Simulation summary

optB88-vdW//rev-vdW-DF2 predicts that the surface reaction SiHCl₃_ads → SiHCl₂_ads + Cl_ads on single-crystal Ni(111) (remark: the same calculation in rev-vdW-DF2 missed its lab check; it probably has a faster way to split; the saddle is mainly another motion than the bond's breaking) has an activation energy (E_a) relative to the adsorbed reactant state of 0.37 eV and an E_TS relative to the gas-phase reactant of -0.19 eV.

DFT-HSE06 predicts that a near-interface Si DB (three Si back bonds) with extra F in Al₂O₃/Si(001) (0.6 Å deep in Si, interface 2, bottom Si(001)/Al₂O₃ interface) (remark: one site in one model) has an integrated spin density in charge state 0 of 0.00 μ_B, a shortest bond length of the F atom, to Si, charge state 0 of 1.62 angstrom and a partial charge of the fluorine atom from intrinsic atomic orbitals, charge state 0 of -0.53 e.

HSE06-D3(BJ)//r2SCAN+rVV10 predicts that the etch step *ZrF4 + HF(g) → *ZrF4-F + H (on 1 O) (HF splitting its H-F bond) on fluorinated monoclinic ZrO2(-111), with 18.0 F per nm² (at a site with one Zr that starts bonded to O at 1.97, O at 1.99, O at 2.24, F at 2.02, F at 2.07, F at 2.16 and F at 2.36 Å, 1.33 nm² cell) (remark: not checked against measurements; the product is barely a minimum; the surface is metastable, as it has a lower form) has a reverse barrier of 0.03 eV.

DFT-r2SCAN predicts that the Σ99 (557)[1-10] symmetric tilt grain boundary in fcc Ir (remark: a lower structure may exist) has a d_min(Ir-Ir) of 2.57 angstrom.

r2SCAN+rVV10 predicts that antipolar orthorhombic HfO₂ (space group Pbca) in which yttrium and titanium substitute for 6.25% and 3.12% of the cations, respectively, and 1.56% of the oxygen sites are left empty to compensate (fully relaxed, single Hf₂₉Y₂TiO₆₃ SQS) (remark: not checked against measurements) has a relative energy with respect to the ferroelectric Pca2_1 phase of -18.8 meV per formula unit.

DD-PBE0 on r2SCAN geometries gives an extra Mo atom in hydrogenated amorphous silicon carbonitride (SiCN:H) with 39% H (Fermi level at mid-gap) (remark: not checked against measurements; the glass is a bond-switching model; no lower charge was tried) an equilibrium charge state of 0.00 e.

ωB97M-V/C-PCM//B3LYP-D4 gives the aqueous oxidation of the Si-H bond of Si(SiH3)2F-H (a cluster model of silicon) by H2O2 (3 further explicit waters, etchant at 1 mol/L, multistep oxidation) (remark: this method missed its lab check) a complexation free energy at 25 °C (reactant complex minus separated reactants) of 22.0 kJ/mol, a ΔG_IM relative to the sum of the isolated reactants (adduct intermediate, T = 25 °C) of 51.3 kJ/mol, a Gibbs free energy of TS2 (H–O bond formation, Si–H and O–O bond cleavage) relative to the separated reactants at 25 °C of 108.5 kJ/mol and a product-complex free energy at 25 °C, referenced to the free reactants of -414.7 kJ/mol.

DFT-r2SCAN gives polar orthorhombic (Pca21) Hf0.5Zr0.5O2 with Al on 6.25% of the cation sites and compensating vacancies on 1.56% of the O sites (clamped to the polar phase's (001) plane at -2% biaxial strain, in its own lowest orientation, one quasi-random Hf15Zr15Al2O63 cell) (remark: not checked against measurements) an energy relative to the polar orthorhombic Pca2_1 film of -16.7 meV per formula unit.

r2SCAN+rVV10 gives Cr-doped wurtzite AlN with Cr on 16.7% of cation sites (fully relaxed, single Al₄₀Cr₈N₄₈ SQS) (remark: this method missed its lab check; the gap is narrow, which makes responses unsure) an ε_∞,⊥ of 6.38 and an ε_zz^∞ (z ∥ c) of 7.34.

rev-vdW-DF2 gives surface-bound CH₃C(CH₃)NCHC on silicon-terminated CoSi₂(111) a total net Bader charge summed over the adsorbate atoms of -1.20 e, a Δφ on adsorption at 1.12 nm² per adsorbate of -1.31 eV and a highest harmonic vibrational frequency of the adsorbate of 3066 cm-1.

r2SCAN+rVV10 gives the band of the O-H stretch of OH bonded to Hf (one mode per cell) at the reacting site before the step O-H* + ZnEt2 → O-ZnEt* + C2H6 on hydroxylated (1̄11) surface of monoclinic HfO₂ with 2.3 terminal OH/nm² and 2.3 bridging OH/nm² (in-plane cell area of 1.3 nm²) (remark: not checked against measurements) an absolute IR intensity A per cell (E-field perpendicular to the surface) of 13 km/mol.

DFT-r2SCAN predicts that a free-standing 0.77 nm thick (100) film of NiSi (space group Pnma) (12 atomic layers, both faces Si-terminated and cut 0.87 Å above the next Ni layer, with 5.4 O atoms/nm² adsorbed in an ordered layer on the top face, 300 K, current along [010], by projection on atomic spheres) has a G_layer/G_total (ballistic, layer 6 from the top, Ni) of 11.7 %, a G_layer/G_total (ballistic, layer 7 from the top, Ni) of 10.9 %, a G_layer/G_total (ballistic, layer 8 from the top, Si) of 3.2 %, a G_layer/G_total (ballistic, layer 9 from the top, Si) of 2.7 %, a G_layer/G_total (ballistic, layer 10 from the top, Ni) of 13.2 % and a G_layer/G_total (ballistic, layer 11 from the top, Ni) of 15.6 %.

ωB97M-V//ωB97X-D3(BJ) predicts that gaseous ZnEt(nBu) (name: butyl(ethyl)zinc) (remark: not checked against measurements) has an adiabatic ionization energy of 8.08 eV.

RPBE on r2SCAN geometries predicts that Ru-site V at the (110) generalized stacking fault, at the energy maximum along the [001] slip path, in ruthenium aluminide (space group Pm3̄m, #221) (remark: not checked against measurements; the guest's magnetic state differs between sites; the straight path's top, though a path that relaxes sideways is lower) has a segregation energy at the site closest to the fault plane (negative = bound) of -0.142 eV.

transition-state theory on rev-vdW-DF2//r2SCAN+rVV10 predicts that the reaction [S]* + Mo(CO)6 → [S]Mo(CO)5* + CO at a full inhibitor layer of benzenethiol (bound by PhSH → C6H5* + S* + ½ H2; 2.0 per nm²) on clean (110) facet of W (10 Pa gas pressure, 1.48 nm² cell) (remark: not checked against measurements; with estimated vibrations) has an Arrhenius activation energy for product desorption into the gas phase at 250 °C of 1.68 eV and a lg(k_des/s⁻¹) for gaseous product desorption, T = 250 °C of 1.8.

scalar-relativistic MP2 gives an isolated pair of neutral N and Co atoms (lowest electronic state found, spin-unrestricted) (remark: unlike r2SCAN's) a 2M_S at R = 0.9 Å of 0.00, a 2M_S at R = 1 Å of 0.00, a 2M_S at R = 1.1 Å of 0.00, a 2M_S at R = 1.2 Å of 0.00, a 2M_S at R = 1.3 Å of 0.00 and a 2M_S at R = 1.4 Å of 0.00.